Formula & Space group & Case & experiment & Functional & Result \\
\hline
WO3 & P-421m & -2.25% biaxial strain in the (100) plane & unstrained WO3 (P21/c): smallest direct gap = 3.5 eV (direct optical gap, photoelectrochemical) & HISS & computed direct gap Eg,dir 3.541 eV; strain energy per atom 3.946 meV atom⁻¹; avg. in-plane stress (+ = tension) -3.645 GPa \\
trigonal NaYSe2 & P-3m1, no. 164 & in the NaInSe2 lattice & - & PBEsol & computed direct gap Eg,dir 2.323 eV \\